Calculated properties

According to r2SCAN+U, Tl₂Ni₂(SO₄)₃ langbeinite has an incompressibility of 71 GPa.
According to DFT (r2SCAN), RbMn4O8 in C2/m has an incompressibility of 156 GPa.